| crystal | space group | theory | remark | top zone-centre optical mode [cm-1] |
|---|---|---|---|---|
| tetragonal Sr₂Al₂O₅ | P4/mmm | CHGNet 0.3.0 (machine-learned potential) | without LO-TO splitting | 732 |